- Ni in Fm-3m, cubic, step edge parallel to [011] between (100) terraces, 10-fold coordinated Ni atom (neighbors within 2.94 Å) on the stepped (3 -1 1) surface with 3.7 Å wide terraces and unreconstructed single-layer steps: PBEsol atomic shift from the bulk-truncated position perpendicular to the vicinal plane (positive toward the vacuum) 0.05 angstrom, mean signed deviation of bond lengths from their bulk values -0.3 %, centroid of the occupied d-projected DOS with respect to E_F -1.91 eV, magnetic moment on the atom 0.68 μ_B
- Pt2Si in I4/mmm, (110) surface, 16.7 Å slab, relaxed in the 1×1 cell, cut between atomic planes 1.39 Å apart, with Pt outermost on one side and Si on the other, on the side cut with Pt outermost, for the Si atom 1.24 Å below the outermost atom: r2SCAN out-of-plane displacement Δz from the bulk site (positive outward) 0.13 angstrom, lateral atomic relaxation from the bulk-truncated position 0.00 angstrom, net Bader charge 1.70 e, minimum Si-Pt distance 2.387 angstrom